First-principles data

PdCu3 on ZnO(000-1) by DFT (r2SCAN) => γ_int 1.33 J/m2
Ni2B on AlGaAs2(110) by DFT (r2SCAN) => γ_int 1.19 J/m2